lead diffusion via O–Si⁴⁺–O around site 28 in SiO$_2$/Si(110) interface model D (∠Si–O–Si = 158° and 135°) was studied in PET-MAD (a learned potential), where its formation energy relative to the atom in crystalline Si equals 3.34 eV and its migration barrier equals 0 eV.
the Si diffusion step along the Si(I)-O-Si(III) bridge at the Si(110)-SiO$_2$ boundary strained by +3.2% (structure C, across 29, 144° Si-O-Si angle) was studied in r²SCAN (CP2K, relaxed), where its formation energy relative to the atom in crystalline Si equals 2.16 eV and its migration barrier equals 2.16 eV.
Within PET-MAD (a learned potential), the Si⁰→Si¹⁺→O hop of germanium at the (110)-oriented Si/SiO$_2$ interface (structural model D, entry no. 8, Si–Si = 2.36 Å, Si–O–Si = 127°) is found to have a formation energy relative to the atom in crystalline Si of 4.01 eV and a migration barrier of 0.00867 eV.
Within HSE06, As migration along Si¹⁺–O–Sn (Sn on the Si⁴⁺ site) at the Si(110)/SiO$_2$ interface (model A, crossing 34, ∠Si–O–Si = 164°) under +0.7% strain is found to have a formation energy relative to the atom in crystalline Si of 2.76 eV and an energy change in the hop of -0.611 eV.
Ga migration along O-Si⁴⁺-O at the Si(110)/SiO$_2$ interface under -1.2% strain (model A, around site 15, Si-O-Si angles 134° and 164°) was studied in PET-MAD (a learned potential), where its formation energy relative to the atom in crystalline Si equals 3.44 eV and its energy change in the hop equals 0.680 eV.
Within PET-MAD (a learned potential), an elementary sodium diffusion step from O to O past Sb occupying the Si(IV) position in noncrystalline SiO$_2$ (structural model D, site 14, Si-O-Si bridges of 115° and 120°) is found to have a formation energy relative to the atom in crystalline Si of -1.70 eV and an energy change in the hop of -2.77 eV.
Within HSE06 (VASP, on a learned potential's structure), O hopping along Si²⁺-NH(for O)-Si²⁺ at a Si(001)/SiO2 interface, model A (across 10: Si-O-Si 139°) is found to have a formation energy relative to the atom in crystalline Si of 2.86 eV and a migration barrier of 1.13 eV.
Within PET-MAD (a learned potential), Na hopping along O-Si⁴⁺-O at a Si(001)/SiO2 interface, model A (around 4: Si-O-Si 126° and 162°) is found to have a formation energy relative to the atom in crystalline Si of -2.25 eV and a migration barrier of 0.0210 eV.
Within PET-MAD (a learned potential), O hopping along Ge(for Si³⁺)-CH2(for O)-Ge(for Si⁴⁺) at a Si(001)/SiO2 interface, model A (across 1: Si-O-Si 118°) is found to have a formation energy relative to the atom in crystalline Si of 1.61 eV and a migration barrier of 1.86 eV.
Within PET-MAD (a learned potential), C hopping along S(for O)-Si⁴⁺-O at a Si(110)/SiO2 interface, model A (around 8: Si-O-Si 129° and 153°) at -5.0% strain is found to have a formation energy relative to the atom in crystalline Si of 3.45 eV and an energy change in the hop of 0.816 eV.
Ge hopping along C(for Si²⁺)-O-Si⁴⁺ at a Si(001)/SiO2 interface, model A (across 19: Si-O-Si 144°) was studied in PET-MAD (a learned potential), where its formation energy relative to the atom in crystalline Si equals 1.85 eV and its energy change in the hop equals 2.03 eV.
Mg hopping along O-Sn(for Si⁴⁺)-O at a Si(110)/SiO2 interface, model B (around 23: Si-O-Si 139° and 128°) was studied in HSE06, where its formation energy relative to the atom in crystalline Si equals -5.08 eV, its energy change in the hop equals 2.13 eV and its migration barrier equals 2.58 eV.